First-principles data

Crystal & Space group & Case & Theory & Remark & Result \\
\hline
Fe3Ni3C2 & P321 & 1 + 1 superlattice & r²SCAN & doubtful & reflectance at 589 nm 53.19 %; refractive index at 589 nm 3.146; extinction coefficient at 589 nm 3.113; refractive index at 193 nm 1.579; extinction coefficient at 193 nm 2.005 \\
U2AsPS2 & P4/nmm & 2 + 2 superlattice & LDA & - & magnetic moment 0.7 μB per atom \\
BeCu2SiSe2S2 & Amm2 & 3 + 3 superlattice & r²SCAN & - & formation energy -0.5 eV per atom \\
TaZrSeTe3 & #156 & - & r²SCAN+D3(BJ) & - & lattice constant a 3.787 Å; lattice constant c 13.30 Å; density 7.377 g/cm³; mean distance to the nearest neighbour 2.775 Å; mean distance from Se to its 3 nearest neighbours 2.670 Å \\
NbSeSH & P3m1 & 3 + 3 superlattice & HSE06+D3(BJ) & - & calculated band gap 1.9 eV \\
PbSnCdCa4 & #160 & m/n superlattice, m = 1, n = 1 & r²SCAN+rVV10 & doubtful: it includes the strain energy of another functional's geometry & formation energy -0.6 eV per atom \\
Zn4Au4LuYMg2 & #10 & m/n superlattice, m = 1, n = 1 & vdW-DF-cx & doubtful: it includes the strain energy of another functional's geometry & formation energy -0.6 eV per atom \\
Hf3Zr3GeBi2 & #174 & m/n superlattice, m = 1, n = 1 & PET-MAD-S 1.6 (machine-learned potential) & - & bulk modulus 102 GPa \\